First-principles data

Within PBEsol on r2SCAN geometries, vacancy-mediated tungsten diffusion in hafnium diboride (space group No. 191) (on Hf's site, paired with a vacancy of Hf) (remark: not checked against measurements; a lower path may be missing; activation energies built on it missed their lab check) is found to have an E_m in the (001) plane of 7.31 eV and a peak energy of the highest impurity–vacancy exchange step, measured from the most strongly bound impurity–vacancy pair of 7.31 eV.
Within PBEsol, diffusion of the pair of substitutional Sn and a vacancy on Si sites in bulk C54 TiSi2 (remark: not checked against measurements) is found to have a migration energy (E_m) of 0.93 eV.
Within RPBE on r2SCAN geometries, Mn migration by the vacancy mechanism in HfC (space group Fm-3m) (on Hf's site, paired with a vacancy of Hf) (remark: not checked against measurements; a lower path may be missing; activation energies built on it missed their lab check) is found to have a migration energy for three-dimensional diffusion of 4.51 eV and a peak energy of the highest impurity–vacancy exchange step, measured from the most strongly bound impurity–vacancy pair of 4.03 eV.
Within r2SCAN, Al migration by the interstitial mechanism in MgO (space group Fm-3m) (path: the lowest for long-range travel, charge +1) (remark: not checked against measurements) is found to have a barrier height for migration of 1.65 eV, a volume of migration, defined as +∂E_m/∂p of 3.2 Å^3, a dE_m/dε for in-plane biaxial strain, (001) plane (ε > 0 in tension, min. over orientations) of -208 meV/%, a dE_m/dε for in-plane biaxial strain, (001) plane (ε > 0 in tension, max. over orientations) of 34 meV/%, a (∂E_m/∂ε)_min over orientations, uniaxial stress along [110], tension positive of -178 meV/% and an upper limit over orientations of the slope of hopping barrier versus tensile strain, uniaxial loading along [110] of 45 meV/%.
Mo migration by the interstitial mechanism in θ-Al2O3 (space group C2/m) (path: the lowest for long-range travel along one line, charge +2) was studied in PBEsol (remark: not checked against measurements), where its barrier height for migration equals 0.81 eV.
Within RPBE, Σ3 (111)[1-10] symmetric tilt grain-boundary diffusion of the substitutional Co–vacancy pair, vacancy on Al sites, in CsCl-type RhAl (remark: not checked against measurements) is found to have a migration energy barrier in the [1-10] direction of 1.84 eV, a migration energy barrier in the [11-2] direction of 1.84 eV, a lowest activation energy for migration along the boundary minus that in the bulk of -0.54 eV and a migration barrier in the easiest direction minus the bulk's, plus the segregation energy of -1.34 eV.
Br_i migration in CuAu-type In0.5Ga0.5As (an ordered alloy, path: the lowest for long-range travel within one plane, charge +1) was studied in r2SCAN (remark: not checked against measurements), where its barrier height for migration equals 1.21 eV.
Within r2SCAN, vacancy-mediated calcium diffusion in molybdenum monocarbide (space group No. 187) (on Mo's site, paired with a vacancy of Mo) (remark: not checked against measurements; activation energies built on it missed their lab check) is found to have an E_m in the (001) plane of 3.81 eV, an upper-bound activation energy for migration in three dimensions of 3.99 eV and a peak energy of the highest impurity–vacancy exchange step, measured from the most strongly bound impurity–vacancy pair of 1.11 eV.
Within RPBE on r2SCAN geometries, Ag migration by the vacancy mechanism in ScAl (space group Pm-3m) (on Al's site, paired with a vacancy of Al) (remark: not checked against measurements; the whole cell distorts, so it may depend on the cell's size; an upper bound; activation energies built on it missed their lab check) is found to have a migration energy for three-dimensional diffusion of 2.39 eV and a peak energy of the highest impurity–vacancy exchange step, measured from the most strongly bound impurity–vacancy pair of 2.10 eV.
Ti migration by the vacancy mechanism in Mo3Si (space group Pm-3n) (on Mo's site, paired with a vacancy of Mo) was studied in PBEsol on r2SCAN geometries (remark: not checked against measurements; activation energies built on it missed their lab check), where its migration energy for three-dimensional diffusion equals 3.18 eV and its peak energy of the highest impurity–vacancy exchange step, measured from the most strongly bound impurity–vacancy pair equals 3.00 eV.
Within optB86b-vdW on r2SCAN geometries, vacancy-mediated cadmium diffusion in osmium (space group No. 194) (on Os's site, paired with a vacancy of Os) (remark: not checked against measurements) is found to have an E_m in the (001) plane of 3.10 eV, an upper-bound activation energy for migration in three dimensions of 3.25 eV, a peak energy of the highest impurity–vacancy exchange step, measured from the most strongly bound impurity–vacancy pair of 1.20 eV and a binding energy of the solute–vacancy pair (positive values mean binding) of 0.64 eV.
Within PBEsol, Fe_i migration in cubic yttrium oxide (space group No. 206) (path: the lowest for long-range travel, charge +3) (remark: not checked against measurements) is found to have a barrier height for migration of 1.22 eV and a volume of migration, defined as +∂E_m/∂p of -2.3 Å^3.
diffusion of the pair of substitutional Cl and a vacancy on Si sites along the coherent interface of C54 TiSi2(001) with O-terminated α-quartz SiO2(0001) (matched at 1:1 surface cells, rotated by 0.1°, SiO2 strained by -2.9% and -3.4%, with a the shortest axis and c the longest) was studied in PBEsol (remark: the same calculation in r2SCAN missed its lab check; an idealized interface), where its migration energy barrier in the [110] direction equals 2.38 eV, its activation energy for in-plane migration normal to [110] equals 2.38 eV, its lowest activation energy for migration along the boundary minus that in the bulk equals 1.19 eV and its migration barrier in the easiest direction minus the bulk's, plus the segregation energy equals -2.28 eV.
Vacancy-mediated yttrium diffusion in ruthenium monosilicide (space group No. 221) (on Ru's site, paired with a vacancy of Ru) was studied in PBEsol on r2SCAN geometries (remark: not checked against measurements; an upper bound; activation energies built on it missed their lab check), where its migration energy for three-dimensional diffusion equals 3.38 eV and its peak energy of the highest impurity–vacancy exchange step, measured from the most strongly bound impurity–vacancy pair equals 1.98 eV.
diffusion of the pair of substitutional Al and a vacancy on Ta sites along the (0001) twin boundary in WC-type TaN was studied in r2SCAN (remark: not checked against measurements), where its migration energy barrier in the [11-20] direction equals 3.46 eV and its migration energy barrier in the [-1100] direction equals 3.46 eV.
diffusion of the pair of substitutional Al and a vacancy on Si sites along the Σ3 (111)[1-10] symmetric tilt grain boundary in fluorite NiSi2 was studied in r2SCAN (remark: not checked against measurements), where its migration energy barrier in the [1-10] direction equals 1.58 eV, its migration energy barrier in the [11-2] direction equals 1.58 eV, its lowest activation energy for migration along the boundary minus that in the bulk equals 0.14 eV and its migration barrier in the easiest direction minus the bulk's, plus the segregation energy equals 1.64 eV.